Computed values

scalar-relativistic r²SCAN predicts that a free pair of neutral lithium and manganese atoms (lowest electronic state found, head-on collision, by centre-of-mass energy) (remark: not checked against measurements) has a distance of closest approach (at 1000 eV) of 0.2584 Å and a distance of closest approach (at 3000 eV) of 0.1468 Å.
scalar-relativistic Hartree-Fock predicts that an isolated pair of neutral P and Mo atoms (lowest electronic state found, head-on collision, by centre-of-mass energy) (remark: not checked against measurements) has a distance of closest approach (at 1000 eV) of 0.530 Å and a distance of closest approach (at 3000 eV) of 0.3586 Å.
scalar-relativistic MP2 gives a free pair of neutral technetium and palladium atoms (lowest electronic state found, head-on collision, by centre-of-mass energy) (remark: not checked against measurements) a distance of closest approach (at 30 eV) of 1.372 Å, a distance of closest approach (at 100 eV) of 1.134 Å, a distance of closest approach (at 300 eV) of 0.915 Å, a distance of closest approach (at 1000 eV) of 0.691 Å and a distance of closest approach (at 3000 eV) of 0.4912 Å.
scalar-relativistic MP2 predicts that a free pair of neutral beryllium and iridium atoms (lowest electronic state found, head-on collision, by centre-of-mass energy) (remark: not checked against measurements) has a distance of closest approach (at 300 eV) of 0.582 Å, a distance of closest approach (at 1000 eV) of 0.3908 Å and a distance of closest approach (at 3000 eV) of 0.2505 Å.
scalar-relativistic Hartree-Fock predicts that a free pair of neutral rhodium and cesium atoms (lowest electronic state found, head-on collision, by centre-of-mass energy) (remark: not checked against measurements) has a distance of closest approach (at 3 eV) of 2.112 Å, a distance of closest approach (at 10 eV) of 1.765 Å, a distance of closest approach (at 30 eV) of 1.507 Å, a distance of closest approach (at 100 eV) of 1.231 Å, a distance of closest approach (at 300 eV) of 0.988 Å and a distance of closest approach (at 1000 eV) of 0.724 Å.
scalar-relativistic ωB97M-V predicts that an isolated pair of neutral Cl and Te atoms (lowest electronic state found, head-on collision, by centre-of-mass energy) (remark: not checked against measurements) has a distance of closest approach (at 1 eV) of 1.842 Å, a distance of closest approach (at 3 eV) of 1.767 Å, a distance of closest approach (at 10 eV) of 1.612 Å, a distance of closest approach (at 30 eV) of 1.402 Å, a distance of closest approach (at 100 eV) of 1.114 Å and a distance of closest approach (at 300 eV) of 0.837 Å.
scalar-relativistic CCSD(T) gives an isolated pair of neutral F and Ru atoms (lowest electronic state found, head-on collision, by centre-of-mass energy) (remark: not checked against measurements) a distance of closest approach (at 1 eV) of 1.425 Å, a distance of closest approach (at 3 eV) of 1.372 Å, a distance of closest approach (at 10 eV) of 1.256 Å, a distance of closest approach (at 30 eV) of 1.083 Å, a distance of closest approach (at 100 eV) of 0.854 Å and a distance of closest approach (at 300 eV) of 0.657 Å.
scalar-relativistic PBE0 gives a free pair of neutral copper and iodine atoms (lowest electronic state found, head-on collision, by centre-of-mass energy) (remark: not checked against measurements) a distance of closest approach (at 1 eV) of 1.791 Å, a distance of closest approach (at 3 eV) of 1.714 Å, a distance of closest approach (at 10 eV) of 1.555 Å, a distance of closest approach (at 30 eV) of 1.348 Å, a distance of closest approach (at 100 eV) of 1.095 Å and a distance of closest approach (at 300 eV) of 0.874 Å.
scalar-relativistic r²SCAN predicts that an isolated pair of neutral Be and P atoms (lowest electronic state found, head-on collision, by centre-of-mass energy) (remark: not checked against measurements) has a distance of closest approach (at 1 eV) of 1.494 Å, a distance of closest approach (at 3 eV) of 1.398 Å, a distance of closest approach (at 10 eV) of 1.188 Å, a distance of closest approach (at 30 eV) of 0.919 Å, a distance of closest approach (at 100 eV) of 0.626 Å and a distance of closest approach (at 300 eV) of 0.4288 Å.
scalar-relativistic PBE0 gives a free pair of neutral rhodium and lanthanum atoms (lowest electronic state found, head-on collision, by centre-of-mass energy) (remark: not checked against measurements) a distance of closest approach (at 1 eV) of 1.694 Å, a distance of closest approach (at 3 eV) of 1.654 Å, a distance of closest approach (at 10 eV) of 1.554 Å, a distance of closest approach (at 30 eV) of 1.401 Å, a distance of closest approach (at 100 eV) of 1.183 Å and a distance of closest approach (at 300 eV) of 0.966 Å.
scalar-relativistic CCSD(T) gives a free pair of neutral cadmium and thallium atoms (lowest electronic state found, head-on collision, by centre-of-mass energy) (remark: not checked against measurements) a distance of closest approach (at 300 eV) of 1.025 Å.
scalar-relativistic Hartree-Fock predicts that a free pair of neutral indium and rhenium atoms (lowest electronic state found, head-on collision, by centre-of-mass energy) (remark: not checked against measurements; lacks spin-orbit coupling, which matters here) has a distance of closest approach (at 3 eV) of 2.169 Å, a distance of closest approach (at 10 eV) of 1.853 Å, a distance of closest approach (at 30 eV) of 1.570 Å and a distance of closest approach (at 100 eV) of 1.254 Å.
scalar-relativistic MP2 predicts that an isolated pair of neutral Zn and W atoms (lowest electronic state found, head-on collision, by centre-of-mass energy) (remark: not checked against measurements; lacks spin-orbit coupling, which matters here; less sure, as one determinant describes the pair poorly) has a distance of closest approach (at 10 eV) of 1.646 Å.
scalar-relativistic PBE0 predicts that a free pair of neutral copper and antimony atoms (lowest electronic state found, head-on collision, by centre-of-mass energy) (remark: not checked against measurements) has a distance of closest approach (at 1 eV) of 1.861 Å, a distance of closest approach (at 3 eV) of 1.761 Å, a distance of closest approach (at 10 eV) of 1.577 Å, a distance of closest approach (at 30 eV) of 1.358 Å, a distance of closest approach (at 100 eV) of 1.100 Å and a distance of closest approach (at 300 eV) of 0.871 Å.
scalar-relativistic MP2 predicts that a free pair of neutral aluminum and antimony atoms (lowest electronic state found, head-on collision, by centre-of-mass energy) (remark: not checked against measurements) has a distance of closest approach (at 1 eV) of 1.907 Å, a distance of closest approach (at 3 eV) of 1.793 Å, a distance of closest approach (at 10 eV) of 1.578 Å, a distance of closest approach (at 30 eV) of 1.314 Å, a distance of closest approach (at 100 eV) of 1.019 Å and a distance of closest approach (at 300 eV) of 0.786 Å.
scalar-relativistic MP2 predicts that a free pair of neutral helium and lanthanum atoms (lowest electronic state found, head-on collision, by centre-of-mass energy) (remark: not checked against measurements) has a distance of closest approach (at 1000 eV) of 0.2954 Å and a distance of closest approach (at 3000 eV) of 0.1727 Å.
scalar-relativistic Hartree-Fock gives a free pair of neutral magnesium and sulfur atoms (lowest electronic state found, head-on collision, by centre-of-mass energy) (remark: not checked against measurements) a distance of closest approach (at 1000 eV) of 0.3887 Å and a distance of closest approach (at 3000 eV) of 0.2367 Å.
scalar-relativistic CCSD(T) predicts that a free pair of neutral rhodium and lead atoms (lowest electronic state found, head-on collision, by centre-of-mass energy) (remark: not checked against measurements; lacks spin-orbit coupling, which matters here) has a distance of closest approach (at 1 eV) of 1.954 Å, a distance of closest approach (at 3 eV) of 1.881 Å, a distance of closest approach (at 10 eV) of 1.728 Å, a distance of closest approach (at 30 eV) of 1.528 Å, a distance of closest approach (at 100 eV) of 1.263 Å and a distance of closest approach (at 300 eV) of 1.007 Å.
scalar-relativistic r²SCAN gives a free pair of neutral fluorine and osmium atoms (lowest electronic state found, head-on collision, by centre-of-mass energy) (remark: not checked against measurements) a distance of closest approach (at 300 eV) of 0.699 Å, a distance of closest approach (at 1000 eV) of 0.500 Å and a distance of closest approach (at 3000 eV) of 0.3414 Å.
scalar-relativistic Hartree-Fock gives a free pair of neutral germanium and iodine atoms (lowest electronic state found, head-on collision, by centre-of-mass energy) (remark: not checked against measurements) a distance of closest approach (at 1000 eV) of 0.662 Å and a distance of closest approach (at 3000 eV) of 0.4682 Å.
scalar-relativistic LDA predicts that a free pair of neutral ruthenium and osmium atoms (lowest electronic state found, head-on collision, by centre-of-mass energy) (remark: not checked against measurements; lacks spin-orbit coupling, which matters here) has a distance of closest approach (at 1 eV) of 1.621 Å, a distance of closest approach (at 3 eV) of 1.584 Å, a distance of closest approach (at 10 eV) of 1.496 Å, a distance of closest approach (at 30 eV) of 1.358 Å and a distance of closest approach (at 100 eV) of 1.156 Å.
scalar-relativistic PBE0 gives a free pair of neutral neon and rhenium atoms (lowest electronic state found, head-on collision, by centre-of-mass energy) (remark: not checked against measurements; lacks spin-orbit coupling, which matters here) a distance of closest approach (at 1 eV) of 2.183 Å, a distance of closest approach (at 3 eV) of 1.832 Å, a distance of closest approach (at 10 eV) of 1.496 Å, a distance of closest approach (at 30 eV) of 1.230 Å and a distance of closest approach (at 100 eV) of 0.949 Å.
scalar-relativistic CCSD(T) predicts that an isolated pair of neutral Se and Hf atoms (lowest electronic state found, head-on collision, by centre-of-mass energy) (remark: not checked against measurements; lacks spin-orbit coupling, which matters here; less sure, as one determinant describes the pair poorly) has a distance of closest approach (at 100 eV) of 1.148 Å.
scalar-relativistic MP2 gives a free pair of neutral niobium and bismuth atoms (lowest electronic state found, head-on collision, by centre-of-mass energy) (remark: not checked against measurements; lacks spin-orbit coupling, which matters here) a distance of closest approach (at 1 eV) of 2.058 Å, a distance of closest approach (at 3 eV) of 1.977 Å, a distance of closest approach (at 10 eV) of 1.806 Å and a distance of closest approach (at 100 eV) of 1.271 Å.
scalar-relativistic ωB97M-V predicts that a free pair of neutral silver and mercury atoms (lowest electronic state found, head-on collision, by centre-of-mass energy) (remark: not checked against measurements) has a distance of closest approach (at 1000 eV) of 0.755 Å and a distance of closest approach (at 3000 eV) of 0.555 Å.
scalar-relativistic ωB97M-V predicts that a free pair of neutral manganese and rubidium atoms (lowest electronic state found, head-on collision, by centre-of-mass energy) (remark: not checked against measurements) has a distance of closest approach (at 1 eV) of 2.634 Å, a distance of closest approach (at 3 eV) of 2.065 Å, a distance of closest approach (at 10 eV) of 1.635 Å, a distance of closest approach (at 30 eV) of 1.331 Å, a distance of closest approach (at 100 eV) of 1.040 Å and a distance of closest approach (at 300 eV) of 0.805 Å.
scalar-relativistic PBE0 predicts that a free pair of neutral hydrogen and scandium atoms (lowest electronic state found, head-on collision, by centre-of-mass energy) (remark: not checked against measurements) has a distance of closest approach (at 1000 eV) of 0.1378 Å and a distance of closest approach (at 3000 eV) of 0.0658 Å.
scalar-relativistic ωB97M-V gives a free pair of neutral carbon and rhenium atoms (lowest electronic state found, head-on collision, by centre-of-mass energy) (remark: not checked against measurements) a distance of closest approach (at 300 eV) of 0.641 Å, a distance of closest approach (at 1000 eV) of 0.4407 Å and a distance of closest approach (at 3000 eV) of 0.2933 Å.
scalar-relativistic ωB97M-V gives an isolated pair of neutral Co and Ta atoms (lowest electronic state found, head-on collision, by centre-of-mass energy) (remark: not checked against measurements) a distance of closest approach (at 300 eV) of 0.841 Å, a distance of closest approach (at 1000 eV) of 0.639 Å and a distance of closest approach (at 3000 eV) of 0.4648 Å.
scalar-relativistic r²SCAN predicts that a free pair of neutral cadmium and tin atoms (lowest electronic state found, head-on collision, by centre-of-mass energy) (remark: not checked against measurements) has a distance of closest approach (at 1 eV) of 2.162 Å, a distance of closest approach (at 3 eV) of 2.005 Å, a distance of closest approach (at 10 eV) of 1.763 Å, a distance of closest approach (at 30 eV) of 1.512 Å, a distance of closest approach (at 100 eV) of 1.235 Å and a distance of closest approach (at 300 eV) of 0.980 Å.
scalar-relativistic LDA predicts that a free pair of neutral yttrium and antimony atoms (lowest electronic state found, head-on collision, by centre-of-mass energy) (remark: not checked against measurements) has a distance of closest approach (at 1000 eV) of 0.698 Å and a distance of closest approach (at 3000 eV) of 0.4921 Å.
scalar-relativistic MP2 gives a free pair of neutral argon and indium atoms (lowest electronic state found, head-on collision, by centre-of-mass energy) (remark: not checked against measurements) a distance of closest approach (at 1 eV) of 2.398 Å, a distance of closest approach (at 3 eV) of 2.074 Å, a distance of closest approach (at 10 eV) of 1.724 Å, a distance of closest approach (at 30 eV) of 1.419 Å, a distance of closest approach (at 100 eV) of 1.090 Å and a distance of closest approach (at 300 eV) of 0.825 Å.